Calculated properties

PBEsol gives Al6Sb5P (Cm, No. 8) (remark: doubtful: it includes the strain energy of another functional's geometry) an energy of mixing from AlP and AlSb in the F-43m structure of 23.39 meV/atom.